| compound | system | theory | remark | ²⁹Si isotropic hyperfine coupling constant [MHz] | axial spin-dipolar term b of the ²⁹Si A-tensor (A∥ = a_iso + 2b) [MHz] |
|---|---|---|---|---|---|
| 3C-SiC | Si-on-C antisite defect (SiC), 3C polytype, charge +1, spin 1/2, about Cs symmetry, nucleus: Si with 3 C at 1.85 Å and 1 Si at 2.24 Å, 2.24 Å from the atom with the most spin | HSE06 | the isotropic part lacks core polarization | -1.96 | -24.5 |